Relaxed structures from a DFT study of an O vacancy near the interface of HfSiO4 on Si(001)

They can include metastable forms and reference structures, such as a clean host or a free molecule. Learned potentials proposed many of the starting structures, and made any amorphous part.

A periodic cell (H8Hf38O175Si246, charge +2), relaxed in HSE06:
467
Lattice="10.8885 10.8885 0 -10.8885 10.8885 0 -1.2979 0.0441 32.6726" pbc="T T T"
O 1.178 3.984 0.09
O 3.576 6.837 0.127
O -1.654 12.317 0.139
O 9.236 12.316 0.131
O 1.173 14.854 0.079
O 3.58 17.706 0.092
Si 4.805 16.66 0.449
Si 0.197 5.231 0.542
Si 4.808 5.804 0.516
Si -5.27 10.272 0.459
Si 5.625 10.267 0.506
Si 0.201 16.12 0.481
Si -3.48 8.668 0.639
Si -2.805 13.381 0.61
Si 8.085 13.372 0.625
Si 7.41 8.666 0.662
Si -0.547 11.244 0.694
Si 10.348 11.242 0.685
Si 2.249 13.794 0.747
Si 2.534 18.821 0.713
Si 2.251 2.921 0.767
Si 2.535 7.949 0.769
Si -1.602 15.07 1.728
Si -1.604 4.167 1.755
Si -4.456 6.88 1.794
Si 6.438 6.899 1.844
Si -7.063 9.537 1.844
Si -4.413 12.139 1.777
Si 6.483 12.137 1.8
Si 3.822 4.162 1.937
Si 3.832 9.545 1.889
Si -1.714 9.583 1.887
Si 9.182 9.589 1.893
Si 3.825 15.041 1.906
Si 1.023 1.429 2.049
Si 1.023 12.317 2.049
Si 1.088 6.743 2.103
Si 1.085 17.629 2.056
Si -3.026 5.498 3.103
Si -3.014 16.383 3.11
Si -0.353 8.194 3.244
Si -8.434 10.894 3.229
Si 2.448 10.905 3.246
Si -5.707 13.58 3.166
Si 5.176 13.584 3.165
Si -0.343 19.074 3.231
Si -0.331 2.847 3.305
Si -5.783 8.159 3.277
Si 5.111 8.17 3.32
Si -3.041 10.926 3.288
Si 7.854 10.921 3.303
Si -0.335 13.745 3.29
Si 2.495 5.443 3.418
Si 2.489 16.328 3.381
Si -4.337 14.979 4.51
Si 6.546 14.982 4.508
Si -1.715 6.824 4.572
Si -4.402 9.537 4.616
Si 1.066 9.539 4.581
Si 6.495 9.545 4.642
Si -7.093 12.275 4.58
Si -1.676 12.323 4.609
Si 3.795 12.284 4.587
Si 9.214 12.319 4.623
Si -1.703 17.713 4.573
Si 1.072 20.421 4.573
Si 1.063 4.108 4.694
Si 3.812 6.838 4.725
Si 1.064 15 4.679
Si 3.808 17.722 4.696
Si -0.286 10.932 5.927
Si 10.606 10.922 5.928
Si 5.202 16.324 5.947
Si 2.433 2.713 5.984
Si -0.328 5.498 5.966
Si -3.041 8.175 5.968
Si 2.408 8.211 5.998
Si 7.858 8.171 5.975
Si -5.752 10.915 5.962
Si 5.135 10.925 5.971
Si 2.43 13.61 5.983
Si -3.021 13.665 5.964
Si 7.862 13.667 5.965
Si -5.677 16.321 5.956
Si -0.319 16.385 5.966
Si 2.413 19.091 5.99
Si -1.66 4.121 7.336
Si -4.369 6.802 7.345
Si 1.041 6.843 7.322
Si -7.106 9.562 7.343
Si -1.648 9.556 7.278
Si 3.78 9.568 7.346
Si 9.245 9.554 7.286
Si -9.821 12.247 7.339
Si -4.379 12.282 7.3
Si 1.068 12.252 7.338
Si 6.506 12.288 7.307
Si -7.076 14.983 7.3
Si -1.654 15.009 7.336
Si 3.811 14.986 7.301
Si 1.049 17.727 7.326
Si -4.362 17.691 7.352
Si 2.434 5.471 8.635
Si -3.012 10.906 8.639
Si 7.873 10.907 8.641
Si 2.436 16.351 8.647
Si -0.294 2.744 8.682
Si -3.007 5.462 8.72
Si -5.742 8.178 8.691
Si -0.302 8.209 8.666
Si 5.145 8.182 8.688
Si -8.463 10.906 8.716
Si 2.425 10.912 8.719
Si -5.723 13.638 8.666
Si -0.291 13.632 8.687
Si 5.161 13.641 8.672
Si -3 16.35 8.722
Si -0.297 19.094 8.67
Si -1.681 1.373 10.019
Si 1.099 4.115 10.01
Si -7.118 6.811 10.04
Si 3.766 6.818 10.033
Si -1.639 6.852 10.038
Si -4.347 9.545 10.025
Si 6.533 9.55 10.029
Si -7.068 12.287 10.022
Si -1.675 12.258 10.021
Si 3.818 12.288 10.032
Si 1.102 14.992 10.027
Si -1.637 17.74 10.043
Si -4.383 4.092 10.061
Si -9.83 9.529 10.055
Si 1.058 9.529 10.052
Si -4.382 14.98 10.058
Si -3.042 2.703 11.415
Si -5.748 5.464 11.406
Si -0.254 5.492 11.359
Si -8.473 8.161 11.419
Si -2.997 8.188 11.416
Si 2.418 8.169 11.422
Si -11.215 10.898 11.369
Si -5.709 10.92 11.367
Si -0.321 10.891 11.374
Si 5.178 10.926 11.383
Si -3.041 13.588 11.409
Si -8.399 13.67 11.368
Si 2.487 13.651 11.394
Si -5.751 16.361 11.393
Si -0.257 16.374 11.365
Si -3.004 19.081 11.412
Si -1.639 4.12 12.647
Si 1.1 12.242 12.644
Si -9.79 12.273 12.61
Si -1.644 15.001 12.65
Si -7.059 9.547 12.693
Si 3.823 9.558 12.711
Si -4.392 17.718 12.745
Si -4.381 6.823 12.75
Si 1.071 6.806 12.811
Si -1.648 9.549 12.798
Si -4.403 12.236 12.822
Si 6.486 12.244 12.84
Si -7.059 15.006 12.805
Si 3.829 14.997 12.819
Si 1.065 17.691 12.813
Si -1.665 20.45 12.791
Si -0.221 2.77 13.911
Si -0.237 13.636 13.916
Si -3.013 5.408 14.038
Si -8.455 10.92 13.966
Si 2.434 10.898 14.035
Si -3.037 16.288 14.025
Si -5.721 8.229 14.108
Si 5.179 8.255 14.115
Si -0.33 19.062 14.15
Si 2.477 5.476 14.18
Si -0.302 8.173 14.172
Si -3.049 10.851 14.186
Si 7.853 10.874 14.208
Si -5.74 13.623 14.212
Si 5.152 13.628 14.241
Si 2.462 16.35 14.183
Si -1.559 1.466 15.276
Si -1.579 12.312 15.263
Si 1.069 4.049 15.402
Si -1.768 6.82 15.439
Si -9.747 9.571 15.371
Si 1.047 14.922 15.401
Si -1.809 17.713 15.418
Si -7.024 6.85 15.506
Si 3.891 6.862 15.505
Si 1.171 9.514 15.468
Si -7.226 12.251 15.458
Si 3.653 12.27 15.506
Si -4.284 14.944 15.541
Si -4.273 4.081 15.55
Si -4.367 9.464 15.646
Si 6.516 9.5 15.67
Si -0.451 5.319 16.612
Si -11.003 11.105 16.587
Si -0.139 11.071 16.586
Si -0.524 16.171 16.559
Si -5.259 5.873 16.69
Si -5.247 16.75 16.677
Si -2.508 3.002 16.764
Si -8.168 8.489 16.758
Si -6.007 10.749 16.76
Si 4.888 10.798 16.823
Si -8.853 13.332 16.843
Si -2.54 13.831 16.758
Si -3.553 7.533 16.861
Si 2.806 8.451 16.874
Si 1.986 13.329 16.878
Si -3.575 18.441 16.864
O -1.493 4.216 17.247
O -1.54 15.06 17.217
O 0.875 12.16 17.345
O -9.973 12.178 17.376
O -7.065 9.61 17.488
O 3.868 9.632 17.585
H -0.937 10.356 17.613
H -0.892 21.242 17.6
O 0.383 6.163 17.739
O 0.268 17.031 17.683
O -5.532 11.667 18.043
O -2.689 2.085 18.07
H -5.642 5.515 18.078
O 5.325 11.743 18.099
O -2.702 12.931 18.09
H -5.65 16.41 18.066
O -8.819 8.14 18.225
O -8.466 13.865 18.324
O 2.346 7.986 18.395
O 2.325 13.853 18.378
O -3.24 7.529 18.479
O -3.315 18.466 18.488
Hf 0.541 18.04 19.288
Hf 0.686 7.122 19.386
Si -6.121 11.848 19.523
O -7.738 11.488 19.559
Si 4.772 11.914 19.598
O -0.9 8.507 19.726
Hf -7.718 9.348 19.748
O 3.14 11.539 19.653
O -1.001 19.449 19.747
O -11.233 11.346 19.792
O -0.304 11.332 19.817
Hf -2.05 1.76 19.905
Hf 3.267 9.428 19.869
Hf -2.043 12.616 19.909
Hf -9.367 12.955 19.889
O -1.005 5.882 20.034
O -6.755 7.688 20.039
Hf 1.502 12.998 19.989
O -1.159 16.765 20.021
O -0.075 3.265 20.14
O -5.792 13.3 20.147
O -9.642 9.226 20.221
O 1.326 9.258 20.21
O 7.468 11.364 20.249
O -0.161 14.145 20.161
Hf -2.618 7.249 20.32
O 5.069 13.343 20.255
O 4.297 15.916 20.265
O -6.585 15.961 20.255
O 1.906 17.142 20.315
Hf -2.706 18.227 20.35
O -2.526 3.674 20.427
Si -0.189 9.823 20.429
O -5.672 10.5 20.382
O 5.207 10.548 20.435
O -3.366 11.285 20.354
O -2.594 14.471 20.506
Si -0.244 20.736 20.455
Si -1.127 4.381 20.728
O 1.958 6.312 20.666
O 4.107 7.814 20.672
Si -1.222 15.276 20.744
Si 3.476 17.246 20.716
Si -6.644 14.48 20.918
Si 3.545 6.304 20.996
O -8.169 14.026 21.022
Si 4.217 14.503 21.037
O 2.679 14.046 21.119
O -3.282 8.963 21.22
O 7.661 9.1 21.258
Si -4.292 10.287 21.354
Si 6.651 10.446 21.409
O -3.831 6.224 21.633
O -4.021 17.354 21.635
O -9.477 11.811 21.787
O -7.763 9.635 21.95
O -0.541 9.801 22
O 1.366 11.84 21.977
O -0.583 20.805 22.03
O -1.521 1.689 22.055
O 3.165 9.852 22.054
O -1.434 12.441 22.075
O -0.908 4.736 22.31
O -7.3 6.578 22.294
O -1.616 7.365 22.304
O -1.001 15.62 22.321
O -1.632 18.258 22.32
O -5.868 14.659 22.38
O 4.884 14.77 22.527
O 3.959 6.267 22.579
O -5.151 9.28 22.554
O 5.786 9.365 22.571
Si -8.221 11.086 22.564
O -3.998 11.496 22.649
O 6.952 11.545 22.616
O -6.925 12.016 22.571
Si 2.675 11.233 22.765
O 3.805 12.298 22.998
Hf -3.565 7.993 23.149
Hf 4.185 8.292 23.143
Si -2.66 12.467 23.105
Si 8.067 12.628 23.084
Si -1.278 6.049 23.184
Si -1.362 16.924 23.222
Hf -3.463 19.03 23.181
O -3.479 3.19 23.324
Hf -4.353 5.042 23.309
Hf -6.81 8.192 23.297
Hf -0.109 11.094 23.321
Hf -11.04 11.323 23.251
Hf -5.394 12.893 23.375
Hf -4.788 16.297 23.375
O -3.511 13.769 23.461
O -5.176 6.987 23.841
O 2.104 7.897 23.865
O -2.84 16.841 23.94
O -2.664 5.945 24.04
O 5.749 7.275 24.017
O -8.834 7.999 24.024
O -8.97 10.917 23.998
O -0.023 6.3 24.16
O 1.882 10.811 24.157
O -0.112 17.142 24.216
O -1.928 1.09 24.314
O -1.865 11.724 24.315
Hf 4.539 13.635 24.271
Si 1.482 6.59 24.542
O -3.067 9.152 24.611
O 7.909 9.275 24.64
O 2.314 5.22 24.891
O -11.085 10.133 24.921
Si 1.228 17.756 24.878
O -0.206 9.751 24.952
O 5.696 12.247 24.991
O -6.891 9.235 25.147
O 3.95 9.178 25.059
O -5.508 12.152 25.101
O -5.272 4.412 25.167
O -5.237 15.556 25.199
O 2.301 16.58 25.21
O 2.95 14.052 25.354
Hf 1.819 9.321 25.693
Hf -9.132 9.487 25.701
Hf -2.004 10.213 25.817
Hf 8.911 10.451 25.794
O 1.597 7.056 26.19
Si 2.452 15.328 26.218
O 0.887 18.662 26.172
Si 2.172 5.441 26.523
Si 4.536 9.24 26.601
Si -5.077 12.029 26.638
Si 5.903 12.007 26.553
Si -6.38 9.282 26.695
O -3.492 11.638 26.836
O 7.444 11.656 26.928
O -1.069 11.962 26.887
O -1.057 1.278 26.961
O 5.592 8.095 27.023
O 5.096 10.688 26.976
O 1.01 15.181 26.957
O 0.917 4.658 27.14
O -5.283 8.15 27.071
O 1.142 10.524 27.112
O -9.64 10.808 27.104
Hf -5.232 4.43 27.244
O -5.812 10.713 27.178
Hf -5.256 15.415 27.165
O 5.508 13.388 27.261
O -5.368 13.473 27.252
O 3.466 5.086 27.399
O -1.918 9.064 27.403
O 3.123 9.1 27.369
O 3.538 15.573 27.427
O -1.899 20.172 27.39
O -7.778 9.146 27.475
O -3.335 15.616 27.699
O -3.314 4.702 27.786
Si 0.202 11.592 27.767
Si -10.658 11.757 27.797
O 1.112 12.854 28.304
O -9.773 13.017 28.399
Si -5.132 7.659 28.636
Si 5.794 7.691 28.614
Hf -2.508 12.011 28.614
O -5.743 6.153 28.675
Hf 8.419 12.041 28.692
O -1.4 14.058 28.817
Hf 0.526 14.968 28.783
O -5.665 17.07 28.765
Hf 0.528 4.145 28.947
Si -2.444 8.877 28.918
Si -2.324 15.457 28.946
O -3.509 18.657 28.945
Si -2.401 19.848 28.882
O -1.374 3.224 28.976
O -3.55 7.688 29.021
O 3.521 11.744 29.005
Si -2.321 4.603 29.059
O -11.437 11.218 29.144
O -0.598 11.166 29.137
O -7.372 11.823 29.057
O -0.998 16.449 29.068
O -1.014 5.62 29.189
O -3.062 10.285 29.389
O 4.893 8.659 29.513
O 7.879 10.323 29.488
Si 2.282 12.59 29.503
O 5.173 14.698 29.537
O -6.019 8.594 29.576
Si -8.594 12.663 29.588
O -5.752 14.703 29.559
Hf -7.523 9.865 29.683
O -3.817 12.951 29.666
O 7.104 12.987 29.731
Hf 3.611 15.957 29.71
O 1.533 16.596 29.66
Hf 3.669 5.127 29.805
O 1.548 5.764 29.789
Hf 3.355 9.854 29.757
O 2.342 14.197 29.821
O -1.079 19.416 29.786
O -1.121 8.526 29.854
O -9.243 8.887 29.918
O 1.626 8.851 29.931
O -8.502 14.274 29.919
O -3.24 15.389 30.285
Si -4.426 3.385 30.432
O -3.265 4.551 30.378
Si -4.424 14.25 30.383
Hf 0.087 17.889 30.431
Hf 0.077 7.024 30.529
O -9.332 11.643 30.61
O 1.579 11.578 30.561
Hf -10.679 10.136 30.723
Hf 0.183 10.127 30.736
O -7.029 10.33 31.57
O 3.853 10.311 31.612
O 3.923 16.263 31.592
O 3.983 5.43 31.669
O -1.037 16.991 31.738
O -1.063 6.144 31.828
H -4.353 8.315 31.942
O -4.807 14.013 31.922
H 6.509 8.306 31.958
O -1.042 10.819 32.046
O 6.046 14.018 31.96
O 0.403 19.294 32.019
O 0.404 8.45 32.081
O -11.917 10.791 32.054
H 1.631 13.146 32.306
H -9.24 13.17 32.332

A periodic cell (H8Hf38O175Si246, charge +1, net moment 1 μB), relaxed in HSE06:
467
Lattice="10.8885 10.8885 0 -10.8885 10.8885 0 -1.2979 0.0441 32.6726" pbc="T T T"
O 1.186 3.945 0.093
O 3.59 6.813 0.095
O 9.244 12.311 0.149
O 1.185 14.835 0.087
O 3.593 17.706 0.107
O -1.649 12.314 0.152
Si 4.827 5.774 0.444
Si 0.229 5.221 0.502
Si -5.271 10.249 0.454
Si 5.629 10.24 0.454
Si 0.215 16.106 0.474
Si 4.813 16.654 0.461
Si -3.473 8.656 0.642
Si 7.426 8.654 0.645
Si -2.793 13.384 0.626
Si 8.097 13.374 0.638
Si 2.554 7.923 0.747
Si -0.548 11.234 0.704
Si 10.345 11.231 0.703
Si 2.532 18.808 0.719
Si 2.264 2.893 0.768
Si 2.263 13.783 0.761
Si -1.581 4.172 1.745
Si -1.582 15.062 1.741
Si -4.447 6.873 1.803
Si 6.445 6.875 1.805
Si -7.062 9.527 1.847
Si -4.41 12.127 1.768
Si 6.48 12.12 1.776
Si 3.842 4.154 1.908
Si 3.846 9.528 1.863
Si -1.712 9.574 1.894
Si 9.18 9.577 1.9
Si 3.831 15.037 1.919
Si 1.03 1.416 2.058
Si 1.101 6.728 2.082
Si 1.032 12.304 2.053
Si 1.087 17.615 2.06
Si -3.011 5.49 3.101
Si -3.009 16.378 3.101
Si -0.339 8.18 3.233
Si -8.427 10.884 3.235
Si 2.464 10.886 3.234
Si -5.7 13.573 3.156
Si 5.187 13.57 3.158
Si -0.338 19.065 3.232
Si -0.322 2.847 3.302
Si -5.778 8.153 3.28
Si 5.123 8.152 3.292
Si -3.041 10.919 3.288
Si 7.848 10.916 3.296
Si -0.321 13.735 3.297
Si 2.51 5.43 3.397
Si 2.493 16.321 3.39
Si -4.331 14.973 4.502
Si 6.556 14.973 4.5
Si -1.703 6.819 4.569
Si -4.399 9.534 4.618
Si 1.076 9.528 4.572
Si 6.496 9.532 4.63
Si -7.086 12.273 4.577
Si -1.673 12.316 4.608
Si 3.803 12.273 4.58
Si 9.216 12.316 4.613
Si -1.702 17.707 4.572
Si 1.076 20.413 4.574
Si 1.077 4.104 4.687
Si 3.821 6.83 4.707
Si 1.072 14.993 4.687
Si 3.812 17.719 4.699
Si -0.279 10.923 5.919
Si 10.609 10.921 5.921
Si -5.672 16.316 5.947
Si 5.211 16.317 5.941
Si 2.441 2.71 5.982
Si -0.316 5.493 5.962
Si -3.032 8.171 5.964
Si 2.418 8.202 5.99
Si 7.862 8.169 5.971
Si -5.748 10.914 5.962
Si 5.14 10.914 5.964
Si 2.44 13.6 5.981
Si -3.016 13.661 5.961
Si 7.87 13.662 5.961
Si -0.317 16.38 5.966
Si 2.418 19.088 5.992
Si -1.652 4.119 7.331
Si -4.362 6.799 7.34
Si 1.049 6.84 7.319
Si -7.103 9.562 7.342
Si -1.642 9.553 7.276
Si 3.784 9.563 7.342
Si 9.248 9.553 7.282
Si -9.817 12.246 7.333
Si 1.072 12.247 7.333
Si -4.375 12.281 7.3
Si 6.511 12.283 7.301
Si -7.07 14.982 7.297
Si -1.652 15.006 7.335
Si 3.818 14.983 7.296
Si -4.36 17.688 7.347
Si 1.051 17.726 7.324
Si 2.44 5.469 8.635
Si -3.007 10.905 8.637
Si 7.879 10.908 8.638
Si 2.443 16.353 8.641
Si -0.288 2.743 8.68
Si -3 5.461 8.716
Si -5.737 8.178 8.686
Si -0.297 8.207 8.665
Si 5.15 8.18 8.685
Si -8.46 10.908 8.715
Si 2.428 10.909 8.715
Si -5.72 13.638 8.666
Si -0.286 13.629 8.682
Si 5.167 13.638 8.668
Si -2.998 16.349 8.72
Si -0.294 19.095 8.668
Si -1.676 1.376 10.018
Si 1.103 4.115 10.01
Si -7.113 6.814 10.037
Si 3.769 6.819 10.033
Si -1.636 6.853 10.038
Si -4.346 9.546 10.024
Si 6.537 9.551 10.024
Si -7.067 12.289 10.024
Si -1.673 12.259 10.019
Si 3.82 12.29 10.027
Si 1.106 14.996 10.018
Si -1.635 17.742 10.04
Si -4.379 4.093 10.057
Si -9.827 9.531 10.054
Si 1.061 9.53 10.051
Si -4.38 14.982 10.058
Si -3.037 2.708 11.412
Si -5.742 5.468 11.403
Si -0.251 5.492 11.359
Si -8.467 8.166 11.418
Si -2.999 8.189 11.416
Si 2.421 8.172 11.421
Si -11.209 10.902 11.369
Si -5.706 10.922 11.37
Si -0.318 10.895 11.372
Si 5.182 10.93 11.374
Si -3.039 13.59 11.408
Si -8.396 13.672 11.372
Si 2.491 13.662 11.387
Si -5.747 16.364 11.396
Si -0.252 16.376 11.36
Si -3.002 19.084 11.41
Si -1.638 4.125 12.65
Si -9.787 12.276 12.616
Si 1.1 12.26 12.633
Si -1.642 15.007 12.645
Si -7.057 9.553 12.7
Si 3.827 9.565 12.704
Si -4.391 17.726 12.746
Si -4.383 6.825 12.756
Si 1.072 6.809 12.811
Si -1.651 9.555 12.793
Si -4.402 12.241 12.825
Si 6.486 12.251 12.832
Si -7.057 15.011 12.809
Si 3.832 15.007 12.817
Si 1.071 17.694 12.808
Si -1.661 20.453 12.788
Si -0.223 2.773 13.914
Si -0.239 13.646 13.915
Si -3.01 5.414 14.046
Si -8.45 10.929 13.978
Si 2.442 10.922 14.013
Si -3.032 16.297 14.023
Si -5.724 8.23 14.117
Si 5.176 8.26 14.115
Si -0.322 19.066 14.143
Si 2.478 5.483 14.184
Si -0.308 8.176 14.164
Si -3.047 10.857 14.188
Si 7.85 10.878 14.197
Si -5.737 13.631 14.219
Si 5.159 13.64 14.235
Si 2.469 16.362 14.188
Si -1.569 1.464 15.27
Si -1.583 12.327 15.267
Si 1.067 4.056 15.402
Si 1.165 9.544 15.421
Si -9.744 9.568 15.372
Si 1.046 14.936 15.396
Si -1.8 17.721 15.414
Si -1.768 6.828 15.451
Si -7.03 6.864 15.531
Si 3.882 6.879 15.513
Si -7.22 12.262 15.474
Si 3.66 12.285 15.497
Si -4.28 14.962 15.541
Si -4.27 4.085 15.559
Si -4.364 9.466 15.646
Si 6.515 9.511 15.664
Si -0.453 5.32 16.619
Si -11.014 11.097 16.574
Si -0.134 11.082 16.575
Si -0.514 16.188 16.568
Si -5.254 5.88 16.699
Si -5.241 16.773 16.675
Si -2.508 2.993 16.774
Si -8.17 8.515 16.793
Si 2.774 8.497 16.838
Si -6 10.749 16.764
Si 4.889 10.812 16.819
Si -8.87 13.335 16.849
Si -2.539 13.849 16.766
Si -3.55 7.546 16.883
Si 1.99 13.343 16.867
Si -3.562 18.461 16.858
O -1.496 4.212 17.241
O -1.532 15.076 17.219
O -9.983 12.171 17.336
O 0.887 12.166 17.325
O -7.058 9.624 17.493
O 3.851 9.656 17.552
H -0.914 10.35 17.603
H -0.895 21.247 17.604
O 0.276 17.055 17.69
O 0.369 6.154 17.752
O -2.671 2.074 18.081
H -5.637 5.515 18.085
O -5.506 11.641 18.051
O 5.339 11.741 18.1
O -2.709 12.948 18.09
H -5.629 16.426 18.063
O 2.222 8.087 18.331
O -8.839 8.207 18.26
O -8.515 13.877 18.331
O 2.322 13.883 18.358
O -3.246 7.563 18.499
O -3.276 18.496 18.478
Hf 0.555 18.066 19.3
Hf 0.656 7.159 19.381
Si -6.109 11.877 19.519
O -7.736 11.533 19.556
O 3.147 11.581 19.631
Si 4.776 11.945 19.595
O -0.921 8.555 19.751
Hf -7.714 9.423 19.842
Hf 3.24 9.459 19.847
O -11.191 11.37 19.831
O -0.335 11.368 19.811
O -0.984 19.489 19.777
Hf -2.038 1.773 19.93
Hf -2.068 12.642 19.928
Hf -9.361 13.002 19.944
O -1.036 5.919 20.042
Hf 1.504 13.042 19.991
O -1.148 16.81 20.033
O -6.758 7.751 20.076
O -5.796 13.354 20.056
O -6.589 15.983 20.148
O -0.086 3.298 20.158
O 1.307 9.295 20.234
O 5.078 13.389 20.221
O -0.153 14.189 20.174
O 4.176 7.817 20.349
O -9.623 9.232 20.318
O 7.486 11.374 20.287
O 4.323 15.974 20.27
O 1.921 17.159 20.309
Hf -2.688 18.276 20.347
O -2.539 3.682 20.424
Hf -2.627 7.319 20.359
O -5.696 10.56 20.44
O -3.393 11.328 20.377
Si -0.203 9.87 20.452
O 5.203 10.599 20.462
O -2.6 14.526 20.475
Si -0.221 20.764 20.503
O 1.992 6.383 20.595
Si -1.153 4.416 20.733
Si -1.226 15.311 20.741
Si 3.485 17.289 20.731
Si 3.597 6.379 20.851
Si -6.619 14.522 20.853
O -8.143 14.074 21.022
Si 4.235 14.546 21.019
O 2.694 14.102 21.096
O -3.296 9.028 21.274
O 7.626 9.105 21.277
Si -4.317 10.371 21.437
Si 6.631 10.463 21.433
O -4.025 17.332 21.61
O -3.829 6.264 21.65
O -9.444 11.893 21.872
O 1.378 11.876 21.896
O -7.718 9.785 22.036
O 3.164 9.833 22.038
O -0.557 9.873 22.021
O -1.52 1.706 22.079
O -1.495 12.503 22.082
O -0.583 20.838 22.069
O -0.946 4.756 22.312
O -7.316 6.626 22.308
O -1.605 7.395 22.341
O -5.82 14.741 22.272
O -1.027 15.649 22.322
O -1.675 18.282 22.341
O 4.038 6.388 22.429
O 4.898 14.797 22.511
O -5.159 9.309 22.608
O 5.751 9.355 22.597
Si -8.163 11.234 22.694
Si 2.667 11.247 22.708
O 6.95 11.542 22.651
O -4.085 11.591 22.669
O -6.936 12.242 22.828
O 3.817 12.304 22.935
Si -2.746 12.493 23.103
Si 8.068 12.633 23.105
Si -1.25 6.071 23.216
Hf -3.56 8.021 23.183
Hf -4.803 16.34 23.216
Si -1.396 16.941 23.233
Hf -3.506 19.05 23.213
O -3.493 3.189 23.344
Hf -4.339 5.066 23.324
Hf -6.803 8.233 23.322
Hf 4.12 8.321 23.268
Hf -0.135 11.206 23.313
Hf -11.023 11.351 23.292
O -3.517 13.843 23.48
Hf -5.45 13.222 23.727
O -5.182 7.002 23.857
O 2.144 7.912 23.922
O -2.884 16.851 23.94
O -8.86 8.014 24.034
O -2.658 5.962 24.054
O 5.717 7.229 24.061
O 1.861 10.894 24.09
O -8.977 10.97 24.086
O 0.024 6.227 24.166
Hf 4.534 13.634 24.233
O -0.142 17.154 24.222
O -1.925 1.097 24.337
O -1.93 11.773 24.317
O -3.053 9.147 24.657
O 7.881 9.287 24.656
Si 1.374 6.785 24.818
O -0.212 9.944 24.946
Si 1.208 17.758 24.878
O -0.203 21.016 24.942
O 5.658 12.249 25.008
O -5.375 15.065 25.001
O 2.395 5.551 25.137
O 3.962 9.257 25.119
O -5.354 11.93 25.142
O -5.277 4.415 25.161
O -6.915 9.205 25.191
O 2.276 16.577 25.207
O 2.961 14.064 25.333
Hf 1.764 9.428 25.726
Hf -9.151 9.471 25.724
Hf -1.999 10.254 25.83
Hf 8.906 10.446 25.811
O 1.066 7.642 26.149
Si 2.454 15.326 26.215
O 0.862 18.647 26.182
Si 2.38 4.373 26.255
Si 5.901 12.029 26.567
Si -6.401 9.187 26.735
Si 4.535 9.288 26.652
Si -5.028 11.85 26.69
O -3.454 11.507 26.933
O 7.448 11.674 26.917
O -1.078 12.013 26.943
O -1.054 1.233 26.982
O 0.959 4.432 27.048
O 5.612 8.143 27.01
O 5.108 10.728 27.047
O 1.021 15.155 26.966
O -5.311 8.041 27.075
Hf -5.243 15.206 27.092
Hf -5.226 4.446 27.228
O 1.173 10.61 27.19
O -9.668 10.718 27.189
O -5.804 10.586 27.281
O -5.295 13.3 27.305
O 5.535 13.41 27.284
O -1.911 9.102 27.424
O -7.335 15.432 27.394
O 3.543 15.577 27.423
O -1.927 20.14 27.39
O -7.801 9.066 27.511
O 3.158 9.143 27.469
O -3.334 15.525 27.664
O -3.306 4.706 27.766
Si 0.191 11.638 27.819
Si -10.678 11.703 27.842
O 1.101 12.881 28.391
O -9.784 12.952 28.434
Si 5.771 7.607 28.558
O -5.721 16.981 28.56
O -5.718 6.105 28.718
Si -5.121 7.613 28.656
Hf -2.495 11.97 28.687
Hf 8.394 12.008 28.706
Hf 0.539 14.96 28.799
O -1.377 3.204 28.949
Hf 0.538 4.115 28.886
Si -2.43 8.864 28.929
O -1.382 14.056 28.852
Si -2.315 15.444 28.923
O -3.533 18.582 28.923
Si -2.444 19.8 28.875
Si -2.304 4.592 29.03
O -3.538 7.671 29.017
O -0.998 16.454 29.033
O -0.985 5.6 29.137
O 3.498 11.71 29.056
O -7.393 11.763 29.08
O -11.481 11.192 29.185
O -0.599 11.167 29.183
O 4.863 8.496 29.536
O -3.049 10.248 29.468
O 7.82 10.277 29.465
O -5.697 14.658 29.546
O -6.023 8.549 29.584
Si -8.608 12.61 29.618
Si 2.281 12.57 29.576
O 5.176 14.665 29.565
Hf 3.675 5.043 29.715
O 1.584 5.724 29.704
Hf -7.546 9.802 29.68
Hf 3.354 9.762 29.684
Hf 3.625 15.921 29.732
O 1.541 16.582 29.671
O -3.763 12.93 29.766
O 7.115 12.961 29.774
O -1.12 19.392 29.794
O -1.105 8.498 29.853
O -9.28 8.825 29.928
O 1.61 8.803 29.929
O -8.506 14.219 29.936
O 2.366 14.184 29.877
O -3.23 15.417 30.265
Si -4.407 3.381 30.442
O -3.245 4.544 30.355
Si -4.386 14.256 30.409
Hf 0.089 17.879 30.408
Hf 0.141 7.013 30.462
O -9.347 11.585 30.637
O 1.552 11.575 30.63
Hf -10.707 10.098 30.743
Hf 0.187 10.105 30.761
O 3.979 5.404 31.591
O 3.862 10.245 31.567
O -7.041 10.276 31.57
O 3.935 16.254 31.611
O -1.019 16.964 31.727
O -0.985 6.109 31.78
H -4.343 8.3 31.947
H 6.552 8.298 31.948
O 6.075 14.042 31.978
O -4.779 14.063 31.954
O 0.386 19.27 32.035
O 0.414 8.426 32.074
O -11.934 10.763 32.074
O -1.052 10.785 32.065
H -9.228 13.126 32.343
H 1.663 13.135 32.333
